DFT results

[r2SCAN] D1a WNi₄, pair of Ni_W and W_Ni antisite defects, charge: 0: total energy change on exchanging the positions of two nearby atoms = 1.43 eV
[PBE0] indium gallium zinc oxide (InGaZnO₄) (P2/m), (Li_Zn–Mg_Zn) defect complex, atomically ordered alloy: (+1/0) defect level above the top of the valence band = 0.67 eV, (0/−1) defect level above the top of the valence band = 0.98 eV
[r2SCAN+rVV10 with HSE06 band edges] AgMg2GaTe4 (I-42m), Si on Ga's site, in the growth that favours it most: formation energy with the Fermi level at midgap = 0.68 eV
[r2SCAN+rVV10 with HSE06 band edges] Ba₂BiInSe₅ (Cmc2₁), Bi_Ba, 4a (0, 0.11, 0), allowed μ_i giving the lowest defect ΔH_f (remark: further charges may be stable): E_f(q = +1, E_F = E_VBM) = -0.72 eV, E_f(q = 0, E_F = E_VBM) = 1.05 eV
[HSE06] Zr2Te4O11Cl2 (P-1): calculated 1L band gap = 4.84 eV
[r2SCAN] Sc₀.₉₃₈Mo₀.₀₆₂N (Fm-3m), random substitutional alloy: ΔE_f = -2.08 eV/atom
[HSE06] Sr₃Ta₂O₈ (C2/c), (001) surface plane, outermost layer a half-occupied layer of Sr, subsurface O, from the bulk band edges: IP = 6.27 eV
[r2SCAN+rVV10 with HSE06 band edges] BaYCuSe₃ (Cmcm), v_Se, site (0, 0.36, 0.56), multiplicity 8, Wyckoff letter f (remark: further charges may be stable): zero-phonon transition energy for hole capture by the q = +1 defect = 0.91 eV, reorganization energy for hole capture by the q = +1 defect = 0.60 eV, mean phonon energy E_ph for capture of a hole by the +1 charge state = 16 meV, lower limit of the Huang-Rhys parameter for hole capture at q = +1 = 38.1, classical energy barrier for hole capture by multiphonon emission at charge +1 = 0.04 eV